A surface Zn atom (bonded to 5 O; 1.2 Å below the adsorbate-free surface's top heavy atom; one of 2 alike) beside the adsorbed product of the step OH* + EtSH → SEt* + H2O on (0001) face of wurtzite-structure ZnO after hydroxylation, carrying 5.6 OH bridges per nm² (adsorption density 0.92 nm⁻²) was studied in r²SCAN ΔSCF on r²SCAN+rVV10 geometries (remark: its lab check passed, but had no case like this; the slab has an unscreened polarization field; the slab's own field lowers the top's lines by roughly 0.2 eV against the substrate's; the product may have lower forms), where its ΔEB(Zn 2p3/2) relative to the substrate line equals 0.15 eV and its initial-state component of the Zn 2p3/2 binding energy shift with respect to the substrate line equals -0.19 eV.
Within PBEsol ΔSCF on r²SCAN+rVV10 geometries, a surface Zn atom (bonded to 4 O; 2.6 Å below the adsorbate-free surface's top heavy atom; one of 2 alike) beside reacted SiMe3Cl (split into C3H9Si (on O) and Cl (on In)) on a-InGaZnO4 functionalized with OH at 6.9 groups/nm² (adsorption density 0.86 nm⁻²) (remark: its lab check passed, but had no case like this; one small patch, and a learned potential made the glass; the surface is metastable, as it has a lower form; other products may be lower) is found to have a ΔEB(Zn 2p3/2) relative to the substrate line of 0.27 eV.